Ca4Rh7Bi6 (space group Im-3m)
functional: r2SCAN
unscreened plasma frequency: 2.63 eV
RMS Fermi velocity: 4.00 ×10⁵ m/s
resistivity–mean free path product (ρλ): 30.2 ×10⁻¹⁶ Ω m²

Ni6Ge2P (space group P-62m)
functional: r2SCAN
unscreened plasma frequency: 3.90 eV
RMS Fermi velocity: 5.59 ×10⁵ m/s
resistivity–mean free path product (ρλ): 18.9 ×10⁻¹⁶ Ω m²
lowest free-carrier plasma energy: 3.49 eV
largest principal plasma frequency: 4.09 eV
resistivity–mean free path product along the best axis: 16.6 ×10⁻¹⁶ Ω m²

Fe4Rh5Pt (space group P4/mmm)
functional: r2SCAN
unscreened plasma frequency: 5.08 eV
RMS Fermi velocity: 5.08 ×10⁵ m/s
resistivity–mean free path product (ρλ): 12.8 ×10⁻¹⁶ Ω m²
lowest free-carrier plasma energy: 3.86 eV
largest principal plasma frequency: 5.59 eV
resistivity–mean free path product along the best axis: 9.86 ×10⁻¹⁶ Ω m²

Y$_5$Ge$_2$Sb (space group No. 140)
functional: r2SCAN
unscreened plasma frequency: 1.80 eV
RMS Fermi velocity: 2.27 ×10⁵ m/s
resistivity–mean free path product (ρλ): 37.4 ×10⁻¹⁶ Ω m²
lowest free-carrier plasma energy: 1.64 eV
largest principal plasma frequency: 2.09 eV
resistivity–mean free path product along the best axis: 29.2 ×10⁻¹⁶ Ω m²